Calculations on the reaction Ru(C6H6)(chd)* + O* → Ru(cyclo[CH2CHCHCHCHCH])(C6H6)* + OH* on Ru(10-15) precovered with 5.9 O per nm² (1.69 nm² cell, chd: 1,3-cyclohexadiene) with RPBE//rev-vdW-DF2 (remark: the barrier may be far too high, as the path may not begin at the reactant's lowest pose; the layer rearranges into a higher form than its reference, and a lower one may exist; the search may have missed a lower arrangement of the layer; the clean surface's cell may differ in width; it binds differently on the clean surface) yield an energy of the transition state less that on the clean surface, both relative to the gas of 2.11 eV.

With optB88-vdW//rev-vdW-DF2, we obtain for the reaction Cu(dmap)2* → Cu(dmap)* + dmap* on Al-terminated θ-CuAl2(001) precovered with 3.8 CH3 per nm² (1.83 nm² cell, dmap: 1-dimethylamino-2-propoxide) (remark: the same calculation in rev-vdW-DF2 missed its lab check on clean surfaces' barriers; the saddle has no imaginary mode on a rigid slab; the surface itself rearranges; the layer rearranges into a higher form than its reference, and a lower one may exist; the search may have missed a lower arrangement of the layer; the clean surface was searched harder than the layer; the clean surface's value is doubtful) an energy of the transition state less that on the clean surface, both relative to the gas of 0.03 eV.

Calculations on the elementary step CH$_3$OH* ⟶ CH$_2$OH* + H* on an Ir(111) surface precovered with hexafluoroacetylacetonate at 1.9 nm⁻² (1.61 nm² cell, hfac: hexafluoroacetylacetonate) with rev-vdW-DF2 (remark: this method missed its lab check on clean surfaces' barriers; the clean surface's cell may differ in width) yield an energy of the transition state less that on the clean surface, both relative to the gas of 0.01 eV.

With optB88-vdW//rev-vdW-DF2, we obtain for the reaction Rh(CH2CHCHCH2)(Cp)* + O* → Rh(CH2CHCCH2)(Cp)* + OH* on Rh(211) precovered with 7.9 O per nm² (1.78 nm² cell) (remark: the same calculation in rev-vdW-DF2 missed its lab check on clean surfaces' barriers; the barrier may be too high, as the path starts above the reactants' lowest state; the layer rearranges into a higher form than its reference, and a lower one may exist; the clean surface's cell may differ in width; it binds differently on the clean surface) an energy of the transition state less that on the clean surface, both relative to the gas of 3.02 eV.

With RPBE//rev-vdW-DF2, we obtain for SiH$_3$CH$_3$* → CH$_3$* + SiH$_3$* on iPr-amd-precovered (1.3 nm⁻²) Ni/Si-terminated NiSi(111) (1.54 nm² cell, iPr-amd: N,N'-diisopropylacetamidinate) (remark: the clean surface was searched harder than the layer; only an estimate, as no saddle converged; the clean surface's cell may differ in width; it binds differently on the clean surface) an energy of the transition state less that on the clean surface, both relative to the gas of 0.26 eV.

Calculations on the elementary step Mo(C$_6$H$_6$)(CO)$_3$(ads) → Mo(cyclo[CCHCHCHCHCH])(CO)$_3$(ads) + H(ads) on Mo(110) precovered with 9.1 NH nm⁻² (cell cross-section 1.75 nm^2) with optB88-vdW//rev-vdW-DF2 (remark: the same calculation in rev-vdW-DF2 missed its lab check on clean surfaces' barriers; the barrier may be too high, as the path starts above the reactants' lowest state; counts from the reactant's rearranged layer; the top may be too high, as its layer is in a higher form than the reactant's; it binds differently on the clean surface) yield an energy of the transition state less that on the clean surface, both relative to the gas of 1.86 eV.